First-principles data

r2SCAN meta-GGA run on RuBe2 in P6_3/mmc, hexagonal (remark: the magnetic order is undecided) finished: max. atomic moment = 0.32 μ_B, Js = 0.13 T, Fermi-level spin polarization magnitude = 18 %, ferromagnetic stabilization energy relative to the lowest competing magnetic order = 1 meV per magnetic atom
r2SCAN meta-GGA run on Sr4Cu2O7 in Cmmm, orthorhombic finished: formation energy = -2.08 eV per atom
r2SCAN meta-GGA run on WC-type molybdenum mononitride in P-6m2, hexagonal, (10-10) surface plane (remark: on the Mo side of (10−10), next to Mo) finished: dissociative adsorption barrier of gas-phase CH4 (r2SCAN) = 0.70 eV, adsorption energy ΔE_ads of CH4 dissociated into neighboring fragments, calculated with r2SCAN = -0.27 eV, TS energy for CH4 bond scission calculated with the r2SCAN meta-GGA = 0.70 eV
the study of a defect (r2SCAN, against HSE06's band edges) run on Al2CS in I-42d, Ag on Al's site finished: E_f(defect) at EF = (EV + EC)/2 for the most favorable chemical potentials = 4.14 eV
r2SCAN+rVV10 run on AgIn4AlSe8 in P-42m, tetragonal finished: total magnetic moment per atom = 0.00 μ_B/atom
r2SCAN meta-GGA run on Pt3Te2 in Cmcm, orthorhombic finished: formation energy = -0.07 eV per atom
r2SCAN+rVV10 run on LaCoN3 in C2/m, monoclinic finished: total magnetic moment per atom = 0.00 μ_B/atom
r2SCAN meta-GGA run on Ba2HfS4 in I4/mmm, tetragonal, gap: G0W0, wavelength: 589, thickness: 500 finished: computed Kane energy at the minimum direct band gap = 0.00 eV
r2SCAN meta-GGA run on Y8Cl in P-3m1, trigonal, non-spin-polarized finished: formation energy = -0.33 eV per atom
the study of adsorption in HSE06+D4 (starting from r2SCAN's structures) run on CdSiN2 in Pmc21, (010) surface finished: ΔE_ads(CO) at the HSE06-D4 level = -0.93 eV
r2SCAN meta-GGA run on Rh2TaGa in I4/mmm, tetragonal finished: root-mean-square band velocity at EF = 4.16 10⁵ m/s, intraband plasma frequency for a-axis polarisation = 1.87 eV, plasma frequency along the b axis = 1.87 eV, plasma energy along the c direction = 4.47 eV
r2SCAN meta-GGA run on CoRu6Al in P4/mmm, tetragonal finished: modulus of rigidity = 116 GPa, Young's modulus E = 304 GPa
r2SCAN+rVV10 run on Mg3Hg12FeS16 in I-43m, cubic finished: formation energy = -0.48 eV per atom
r2SCAN meta-GGA run on hafnium oxysulfide in P4/nmm, tetragonal finished: bulk modulus = 187 GPa
HSE06 hybrid DFT run on Zn4Fe4Rh3SiO16 in P-1 finished: cell volume per atom = 10.6 Å^3/atom
r2SCAN meta-GGA run on La5Sn3C in P6_3/mcm, hexagonal finished: cell volume per atom = 30.6 Å^3/atom
r2SCAN meta-GGA run on Mn3B2 in P4/mbm, (201) surface finished: H adsorption energy (r2SCAN) = -0.69 eV, N adsorption energy (r2SCAN) = -1.21 eV, r2SCAN-calculated ΔΔE_ads(H − N) = 0.513 eV
HSE06 hybrid DFT run on aluminum tungstate in Pbcn, orthorhombic finished: computed energy band gap = 6.12 eV
DFT (PBEsol) run on anti-Th3P4-type La4Sb3, (321) surface plane finished: specific surface energy = 0.95 J m⁻²
r2SCAN meta-GGA run on NaTl3Se4 in P4/mcc, tetragonal finished: mass per unit volume = 7.09 g/cm^3, energy relative to competing phases = 13 meV atom⁻¹, energy of cohesion = 2.70 eV per atom
r2SCAN meta-GGA run on ScRh2Tl in Fm-3m, cubic finished: formation energy = -0.65 eV per atom
r2SCAN+rVV10 run on Ca3AuN in Pm-3m, cubic, (110) surface plane finished: vacuum work function = 2.78 eV
r2SCAN meta-GGA run on Zn2TiON2 in P6_3mc, hexagonal finished: cell volume per atom = 11.9 Å^3/atom
r2SCAN meta-GGA run on epsilon-Cu3Sn in Pmmn finished: elongation of the equilibrium morphology = 1.12, flatness of the minimum-surface-energy crystal shape = 1.03, proportion of the equilibrium particle surface occupied by the dominant facet type = 27 %, Wulff-averaged surface energy = 1.003 J m⁻², E_f of a 5 nm nanoparticle = 0.144 eV per atom, Wulff shape sphericity Ψ = 0.94